Simulation summary

anti-CdI2-type Ta2C, Ce-for-Ta substitution, 1/18 substitution; HSE06; density of states within about 0.4 eV of the Fermi level: 0.254 states/eV per atom
cubic Ba2UMnO6 (Fm-3m, no. 225); r2SCAN0; calculated gap between filled and empty levels: 2.700 eV; largest spin moment on one atom: 4.126 μB
TmAl3 (Pm-3m), (111) surface, 4.8 Å film; r²SCAN (remark: doubtful); surface energy: 1.25 J/m²
rhombohedral MnGa4 (R-3m, no. 166), Cu-for-Mn substitution, 1/6 substitution; GGA-PBEsol; density of states within about 0.4 eV of the Fermi level: 0.448 states/eV per atom; spin polarisation near the Fermi level: 11.24 %; net spin moment of the cell: 2.942 μB; largest spin moment on one atom: 1.250 μB
Sc5NO5 (C2/m), (100) surface, 4.7 Å film; SevenNet-0 (machine-learned potential); surface energy: 2.03 J/m²
trigonal Ba2Ag (P-3m1, no. 164), Cd-for-Ag substitution, 1/9 substitution; GGA-PBEsol; density of states within about 0.4 eV of the Fermi level: 1.056 states/eV per atom
monoclinic Sc6SbSe5(010) slab (C2/m, no. 12), 17.4 Å thick layer; HSE06; calculated band gap: 0.00 eV
TiP2O6F2 (P-3); r2SCAN+D3(BJ) (remark: doubtful); lattice constant c: 6.339 Å
hexagonal Mg2RhAl3 (P63/mmc, no. 194), neutral Al-on-Rh antisite defect, simulation box of 36 atoms; HSE06; density of states within about 0.4 eV of the Fermi level: 0.279 states/eV per atom
rhombohedral PtAg2Cu3(11-20) slab (R3m, no. 160), 5.4 Å thick layer; HSE06 (remark: doubtful); density of states within about 0.2 eV of the Fermi level: 0.239 states/eV per atom
monoclinic Au2GeO3 (Cc, no. 9); HSE06; calculated band gap: 1.59 eV
tetragonal Sc2CoGa (P4/mmm, no. 123); PBEsol+DMFT; largest lasting moment of a d shell in the paramagnet: 0.507 μB; largest instantaneous moment of a d shell: 1.518 μB
monoclinic RhNi5Cu6(001) slab (P2/m, no. 10), 18.4 Å thick layer; GGA-PBEsol; density of states within about 0.2 eV of the Fermi level: 1.433 states/eV per atom; spin polarisation near the Fermi level: -33.22 %; largest spin moment on one atom: 0.423 μB
orthorhombic RbCdZrF7 (Cmcm, no. 63), Cs-for-Rb substitution, 1/4 substitution; GGA-PBEsol; calculated widest gap near the Fermi level: 5.279 eV; calculated gap between filled and empty levels: 5.279 eV
monoclinic Ca3PdCu(010) slab (P21/m, no. 11), 8.3 Å thick layer; GAM; calculated band gap: 0.00 eV
delafossite LaCuO2, Cr-for-Cu substitution, 1/8 substitution; r²SCAN; substitution energy: 0.07 eV
trigonal Ge2As2Te5 (P-3m1, no. 164), W-for-As substitution, 1/8 substitution; r2SCAN50; calculated widest gap near the Fermi level: 1.786 eV; calculated gap between filled and empty levels: 1.786 eV; net spin moment of the cell: 3 μB; largest spin moment on one atom: 2.246 μB
rhombohedral Cd2Zn2S3Se (R3m, no. 160); r2SCAN+D4; mean electron mass: 0.16 electron masses
orthorhombic Sn2Ge3SiN8 (Imm2, no. 44); HSE06; calculated widest gap near the Fermi level: 2.290 eV; calculated gap between filled and empty levels: 2.290 eV
Pb5Se3Te2 (Immm), (010) surface, 6.3 Å film; HISS+SOC; ionization potential: 4.69 eV
akimotoite (MgSiO3) (R-3, no. 148), Y-for-Mg substitution, 1/8 substitution; r²SCAN (remark: doubtful: the run may have ended in a false, metastable or unconverged electronic or spin state); net spin moment of the cell: 0.926 μB; largest spin moment on one atom: 0.328 μB
orthorhombic TaRuSi (Pnma, no. 62), neutral Ru-on-Ta antisite defect, 24-atom simulation cell, with respect to the elemental phases; r²SCAN; defect formation energy: 0.84 eV
rhombohedral Y8As4PSe3 (R-3m, no. 166), neutral As vacancy (site 2 of 2), simulation box of 32 atoms; r²SCAN; density of states within about 0.4 eV of the Fermi level: 0.327 states/eV per atom
trigonal MgZn5Te6 (P3m1, no. 156); rSCAN; calculated widest gap near the Fermi level: 1.799 eV; calculated gap between filled and empty levels: 1.799 eV